DFT results

## MoSeTe, sheet, +1.2% biaxial strain in its plane
DFT (PBEsol) results
m<sub>e</sub>*: 0.60 m₀